Compound & Symmetry & Case & Method & Remark & Highest Γ-point phonon frequency [cm^-1] \\
\hline
In2GaAlP3Bi & Cm & - & MACE-MPA-0 (machine-learned potential) & without LO-TO splitting & 366 \\
monoclinic HfPtSe$_{2}$Te$_{2}$ & Pm & - & rVV10 & without LO-TO splitting & 233 \\
tetragonal Fe$_{2}$CrCSn & P4/mmm & +1.5% uniaxial strain parallel to [001] & PET-OMat-S (machine-learned potential) & without LO-TO splitting & 586 \\
rhombohedral TlHCl$_{2}$ & R-3m & - & BEEF-vdW & without LO-TO splitting & 753 \\
RbScS2 & P-3m1 & - & DFT-r2SCAN & without LO-TO splitting & 334 \\
orthorhombic Sc$_{4}$AsSe$_{3}$ & Cmmm & +2% biaxial strain parallel to (001) & DFT-PBEsol & without LO-TO splitting & 263 \\
tetragonal BSi$_{2}$P & I-42d & - & DFT-PBEsol & without LO-TO splitting & 766 \\
tetragonal TaAgGa$_{2}$ & P4/mmm & - & DFT-HSE06 & without LO-TO splitting & 209 \\
V4Ni & C2/m & on the lattice of V4Rh & MACE-MPA-0 (machine-learned potential) & without LO-TO splitting & 232 \\
trigonal MgSc$_{2}$GeO$_{6}$ & P-3m1 & +0.8% biaxial strain parallel to (0001) & SevenNet-l3i5 (machine-learned potential) & without LO-TO splitting & 753 \\
hexagonal Ir$_{2}$Si & P-62m & - & DFT-PBEsol & without LO-TO splitting & 450 \\
monoclinic Na$_{2}$LaInTe$_{4}$ & P2/m & - & DFT-PBEsol & without LO-TO splitting & 161 \\
Cs3WO3F3 & R3 & - & DFT-PBEsol & without LO-TO splitting & 893 \\
cubic MgTiIrAl & F-43m & - & DFT-PBEsol & without LO-TO splitting & 371 \\
trigonal Sn$_{6}$S$_{5}$Se & P-3m1 & with the lattice vectors of Pb$_{6}$S$_{5}$Se & DFT-r2SCAN & without LO-TO splitting & 206 \\
NiPtF6 & R-3 & +1.5% biaxial strain in the (10-10) plane & DFT-r2SCAN & without LO-TO splitting & 583 \\